Calculated properties

compound & space group & functional & result \\
\hline
Zn3Mg2La & #191 & r²SCAN & worst-axis resistivity scaling figure of merit ρ0 × λ 18.8 ×10⁻¹⁶ Ω m² \\
InGeBr3 & #63 & r2SCAN+rVV10 & conduction-band effective mass along a 0.23 m₀; electron effective mass along the b axis 0.50 m₀; conduction-band effective mass along c 0.66 m₀ \\
Mn2Ti3WP6O24 & #146 & r2SCAN+U & magnetization M 0.11 Bohr magnetons per atom \\
Ir5Fe2V & #42 & r²SCAN & bulk modulus 287 GPa \\
KSn2As3O12 & #167 & r²SCAN & slope of Eg versus pressure 101 meV/GPa; calculated dE_g/d ln V -11.0 eV; calculated V(∂Eg^dir/∂V) -11.0 eV; hydrostatic bulk modulus 109 GPa \\
La2CoRuSi2 & P-4m2 & r²SCAN & worst-axis resistivity scaling figure of merit ρ0 × λ 32.0 ×10⁻¹⁶ Ω m² \\
ZnInCl3 & P1 & r2SCAN+rVV10 & formation energy -1.25 eV per atom \\
Bi3Mg3Ca & #148 & HSE & calculated band gap Eg 0.00 eV \\